transition-state theory on r2SCAN+rVV10 predicts that the reaction Mo(C6H6)2 → Mo(C6H6)* + C6H6* at a full inhibitor layer of acetic acid (bound by AcOH → C2H3O2* + ½ H2; 7.4 per nm²) on clean W(110) surface (cell footprint 1.48 nm², gas pressure set to 10 Pa) (remark: not checked against measurements; a structure isn't fully relaxed; a surface atom is drawn up, over an unknown barrier; from a constrained structure, not a true saddle; includes a rearrangement of the surface; its electronic state is in doubt; the final products' energy is unknown; the inhibitors move aside, over an unknown barrier; with estimated vibrations) has a log10 of the site-normalized net reaction rate in s⁻¹ at 150 °C, with competing channels neglected of -110.4, a log10 of the site-normalized net reaction rate in s⁻¹ at 250 °C, with competing channels neglected of -89.6 and a log10 of the site-normalized net reaction rate in s⁻¹ at 350 °C, with competing channels neglected of -75.5. HSE06 hybrid DFT gives a pair made of silicon-site carbon and the copper interstitial in alpha-quartz SiO2 (charge-state-specific ground-state geometry) (remark: not checked against measurements) a variation in defect formation energy with Fermi level at the top of the valence band, charge state +1, isotropic volume change of -1.5% of -88 meV, a variation in defect formation energy with Fermi level at the top of the valence band, charge state +1, isotropic volume change of +1.5% of 96 meV, a formation energy at -2% (001) biaxial strain relative to the unstrained crystal, charge state +1, Fermi level at the valence band maximum of -176 meV, a ΔE_form (-1% strain, uniaxial stress ∥ [100], q = +1, E_F at VBM, most stable orientation) of -63 meV and a ΔE_form (+1% strain, uniaxial stress ∥ [100], q = +1, E_F at VBM, most stable orientation) of 30 meV.